DFT results

When the C_Al–V_Al center in α-alumina (charge 0, spin 1, about C1 symmetry, nucleus: Al with 6 O at 1.89 to 1.95 Å, part of the defect, 3.71 Å from the atom with the most spin) is calculated with HSE06 hybrid DFT (remark: the ground state is unsure; the isotropic part lacks core polarization), the principal ²⁷Al hyperfine coupling of smallest magnitude is 0.28 MHz, the principal ²⁷Al hyperfine coupling of second-largest magnitude is -0.38 MHz and the largest-magnitude principal value of the ²⁷Al hyperfine tensor is -0.39 MHz. We ran HSE06 hybrid DFT on Si on N's site in wurtzite AlN (P63mc) (charge 0, spin 1/2, about C1 symmetry, nucleus: Al with 3 N at 1.87 to 1.88 Å and 1 Si at 2.22 Å, 2.22 Å from the atom with the most spin) (remark: the isotropic part lacks core polarization) and found that its principal ²⁷Al hyperfine coupling of smallest magnitude is -12.5 MHz, its principal ²⁷Al hyperfine coupling of second-largest magnitude is -15.5 MHz and its largest-magnitude principal value of the ²⁷Al hyperfine tensor is -16.6 MHz.